DFT results

We ran r²SCAN on Ti6Sn2As [P-62m] and found that its interband part of Im ε(ω) at a photon energy of 0.5 eV is 59, its interband part of Im ε(ω) at a photon energy of 0.75 eV is 53, its interband part of Im ε(ω) at a photon energy of 1 eV is 37, its interband part of Im ε(ω) at a photon energy of 1.25 eV is 37, its interband part of Im ε(ω) at a photon energy of 1.5 eV is 31 and its interband part of Im ε(ω) at a photon energy of 2 eV is 14.
We ran r²SCAN on ScRhAu2 [I-4m2] and found that its interband part of Im ε(ω) at a photon energy of 3 eV is 14 and its interband part of Im ε(ω) at a photon energy of 5 eV is 6.9.
We ran r²SCAN on N₂TiV [P4/mmm] and found that its interband part of Im ε(ω) at a photon energy of 0.5 eV is 16, its interband part of Im ε(ω) at a photon energy of 0.75 eV is 20, its interband part of Im ε(ω) at a photon energy of 1 eV is 25, its interband part of Im ε(ω) at a photon energy of 1.25 eV is 39, its interband part of Im ε(ω) at a photon energy of 1.5 eV is 50 and its interband part of Im ε(ω) at a photon energy of 2 eV is 17.
We ran r²SCAN on AgMg₆Zn₂ [P3̄m1] and found that its interband part of Im ε(ω) at a photon energy of 3 eV is 5.2 and its interband part of Im ε(ω) at a photon energy of 5 eV is 0.90.
We ran r²SCAN on La2Rh4PtGe3 [P-4m2] and found that its interband part of Im ε(ω) at a photon energy of 3 eV is 12 and its interband part of Im ε(ω) at a photon energy of 5 eV is 8.6.
When CuGaN₂Ti₄ [P6̄m2] is calculated with r²SCAN, the interband part of Im ε(ω) at a photon energy of 0.5 eV is 41, the interband part of Im ε(ω) at a photon energy of 0.75 eV is 43, the interband part of Im ε(ω) at a photon energy of 1 eV is 42, the interband part of Im ε(ω) at a photon energy of 1.25 eV is 35, the interband part of Im ε(ω) at a photon energy of 1.5 eV is 23 and the interband part of Im ε(ω) at a photon energy of 2 eV is 18.
When Ni₂Pt₃Rh [P4/mmm] is calculated with r²SCAN, the interband part of Im ε(ω) at a photon energy of 3 eV is 13 and the interband part of Im ε(ω) at a photon energy of 5 eV is 5.2.
We ran r²SCAN on CaCu₈In₃ [R3m] and found that its interband part of Im ε(ω) at a photon energy of 3 eV is 11 and its interband part of Im ε(ω) at a photon energy of 5 eV is 5.6.
We ran r²SCAN on ZnZr [Pnma] and found that its interband part of Im ε(ω) at a photon energy of 0.5 eV is 76, its interband part of Im ε(ω) at a photon energy of 0.75 eV is 46, its interband part of Im ε(ω) at a photon energy of 1 eV is 27, its interband part of Im ε(ω) at a photon energy of 1.25 eV is 26, its interband part of Im ε(ω) at a photon energy of 1.5 eV is 27 and its interband part of Im ε(ω) at a photon energy of 2 eV is 21.
When Ba₃C₃N₃Ru [P6₃/m] is calculated with r²SCAN, the interband part of Im ε(ω) at a photon energy of 0.5 eV is 0.01, the interband part of Im ε(ω) at a photon energy of 0.75 eV is 0.13, the interband part of Im ε(ω) at a photon energy of 1 eV is 0.57, the interband part of Im ε(ω) at a photon energy of 1.25 eV is 1.2, the interband part of Im ε(ω) at a photon energy of 1.5 eV is 2.7 and the interband part of Im ε(ω) at a photon energy of 2 eV is 5.3.
When AgCa₈Ga₂ [C2/m] is calculated with r²SCAN, the interband part of Im ε(ω) at a photon energy of 3 eV is 5.2 and the interband part of Im ε(ω) at a photon energy of 5 eV is 3.0.
We ran r²SCAN on Ru₂YZr [P4/mmm] and found that its interband part of Im ε(ω) at a photon energy of 3 eV is 16 and its interband part of Im ε(ω) at a photon energy of 5 eV is 10.
We ran r²SCAN on SrLaAgZn [F-43m] and found that its interband part of Im ε(ω) at a photon energy of 3 eV is 6.5 and its interband part of Im ε(ω) at a photon energy of 5 eV is 6.2.
We ran r²SCAN on Al₃Sc₂Zn₃ [Pm] and found that its interband part of Im ε(ω) at a photon energy of 3 eV is 14 and its interband part of Im ε(ω) at a photon energy of 5 eV is 11.
We ran r²SCAN on CaZn₅ [P6/mmm] and found that its interband part of Im ε(ω) at a photon energy of 3 eV is 15 and its interband part of Im ε(ω) at a photon energy of 5 eV is 5.2.
When Ag₂MgZr [Fm3̄m] is calculated with r²SCAN, the interband part of Im ε(ω) at a photon energy of 3 eV is 7.0 and the interband part of Im ε(ω) at a photon energy of 5 eV is 7.7.
We ran r²SCAN on Pd2Pt5Ag [Pbam] and found that its interband part of Im ε(ω) at a photon energy of 0.5 eV is 183, its interband part of Im ε(ω) at a photon energy of 0.75 eV is 97, its interband part of Im ε(ω) at a photon energy of 1 eV is 60, its interband part of Im ε(ω) at a photon energy of 1.25 eV is 41, its interband part of Im ε(ω) at a photon energy of 1.5 eV is 32 and its interband part of Im ε(ω) at a photon energy of 2 eV is 20.
We ran r²SCAN on AlAu₃Ba₄ [Pmm2] and found that its interband part of Im ε(ω) at a photon energy of 0.5 eV is 59, its interband part of Im ε(ω) at a photon energy of 0.75 eV is 33, its interband part of Im ε(ω) at a photon energy of 1 eV is 23, its interband part of Im ε(ω) at a photon energy of 1.25 eV is 16, its interband part of Im ε(ω) at a photon energy of 1.5 eV is 16 and its interband part of Im ε(ω) at a photon energy of 2 eV is 8.2.
When CaLaPt₄Sn₂ [P6̄m2] is calculated with r²SCAN, the interband part of Im ε(ω) at a photon energy of 0.5 eV is 72, the interband part of Im ε(ω) at a photon energy of 0.75 eV is 34, the interband part of Im ε(ω) at a photon energy of 1 eV is 26, the interband part of Im ε(ω) at a photon energy of 1.25 eV is 16, the interband part of Im ε(ω) at a photon energy of 1.5 eV is 11 and the interband part of Im ε(ω) at a photon energy of 2 eV is 9.4.
We ran r²SCAN on MgRh₂Sr₂ [Immm] and found that its interband part of Im ε(ω) at a photon energy of 0.5 eV is 30, its interband part of Im ε(ω) at a photon energy of 0.75 eV is 15, its interband part of Im ε(ω) at a photon energy of 1 eV is 12, its interband part of Im ε(ω) at a photon energy of 1.25 eV is 15, its interband part of Im ε(ω) at a photon energy of 1.5 eV is 16 and its interband part of Im ε(ω) at a photon energy of 2 eV is 14.
When CSeTiZr [P6̄m2] is calculated with r²SCAN, the interband part of Im ε(ω) at a photon energy of 0.5 eV is 45, the interband part of Im ε(ω) at a photon energy of 0.75 eV is 42, the interband part of Im ε(ω) at a photon energy of 1 eV is 36, the interband part of Im ε(ω) at a photon energy of 1.25 eV is 26, the interband part of Im ε(ω) at a photon energy of 1.5 eV is 19 and the interband part of Im ε(ω) at a photon energy of 2 eV is 10.
We ran r²SCAN on Cu₅SbSi [P4/mmm] and found that its interband part of Im ε(ω) at a photon energy of 3 eV is 21 and its interband part of Im ε(ω) at a photon energy of 5 eV is 6.6.
We ran r²SCAN on Al₅CuPtSr [Imm2] and found that its interband part of Im ε(ω) at a photon energy of 0.5 eV is 26, its interband part of Im ε(ω) at a photon energy of 0.75 eV is 35, its interband part of Im ε(ω) at a photon energy of 1 eV is 29, its interband part of Im ε(ω) at a photon energy of 1.25 eV is 27, its interband part of Im ε(ω) at a photon energy of 1.5 eV is 24 and its interband part of Im ε(ω) at a photon energy of 2 eV is 24.
We ran r²SCAN on Al₃In₂SnSr₅ [P6̄m2] and found that its interband part of Im ε(ω) at a photon energy of 3 eV is 12 and its interband part of Im ε(ω) at a photon energy of 5 eV is 4.8.
When AuSn₂ [Pnnm] is calculated with r²SCAN, the interband part of Im ε(ω) at a photon energy of 0.5 eV is 28, the interband part of Im ε(ω) at a photon energy of 0.75 eV is 30, the interband part of Im ε(ω) at a photon energy of 1 eV is 26, the interband part of Im ε(ω) at a photon energy of 1.25 eV is 29, the interband part of Im ε(ω) at a photon energy of 1.5 eV is 44 and the interband part of Im ε(ω) at a photon energy of 2 eV is 37.
We ran r²SCAN on CaAlSi2 [P-3m1] and found that its interband part of Im ε(ω) at a photon energy of 3 eV is 18 and its interband part of Im ε(ω) at a photon energy of 5 eV is 9.1.
When Cu₃DyGa₂ [P6/mmm] is calculated with r²SCAN, the interband part of Im ε(ω) at a photon energy of 0.5 eV is 88, the interband part of Im ε(ω) at a photon energy of 0.75 eV is 41, the interband part of Im ε(ω) at a photon energy of 1 eV is 22, the interband part of Im ε(ω) at a photon energy of 1.25 eV is 16, the interband part of Im ε(ω) at a photon energy of 1.5 eV is 18 and the interband part of Im ε(ω) at a photon energy of 2 eV is 14.
When Pd₃PtSi₄Y₂ [P4̄m2] is calculated with r²SCAN, the interband part of Im ε(ω) at a photon energy of 0.5 eV is 47, the interband part of Im ε(ω) at a photon energy of 0.75 eV is 31, the interband part of Im ε(ω) at a photon energy of 1 eV is 26, the interband part of Im ε(ω) at a photon energy of 1.25 eV is 20, the interband part of Im ε(ω) at a photon energy of 1.5 eV is 16 and the interband part of Im ε(ω) at a photon energy of 2 eV is 13.
We ran r²SCAN on Pt₃Sr₄Zn [Pmm2] and found that its interband part of Im ε(ω) at a photon energy of 0.5 eV is 25, its interband part of Im ε(ω) at a photon energy of 0.75 eV is 22, its interband part of Im ε(ω) at a photon energy of 1 eV is 17, its interband part of Im ε(ω) at a photon energy of 1.25 eV is 13, its interband part of Im ε(ω) at a photon energy of 1.5 eV is 13 and its interband part of Im ε(ω) at a photon energy of 2 eV is 14.
We ran r2SCAN+rVV10 on Cs2CdZnSb2 [Ibam] and found that its interband part of Im ε(ω) at a photon energy of 0.5 eV is 0.19, its interband part of Im ε(ω) at a photon energy of 0.75 eV is 0.84, its interband part of Im ε(ω) at a photon energy of 1 eV is 0.98, its interband part of Im ε(ω) at a photon energy of 1.25 eV is 1.1, its interband part of Im ε(ω) at a photon energy of 1.5 eV is 2.9 and its interband part of Im ε(ω) at a photon energy of 2 eV is 4.5.
When PtSc₆Zn₅ [Cmmm] is calculated with r²SCAN, the interband part of Im ε(ω) at a photon energy of 3 eV is 9.9 and the interband part of Im ε(ω) at a photon energy of 5 eV is 8.0.
When Au₄Ca₃Si₂ [C2/m] is calculated with r²SCAN, the interband part of Im ε(ω) at a photon energy of 3 eV is 4.8 and the interband part of Im ε(ω) at a photon energy of 5 eV is 6.2.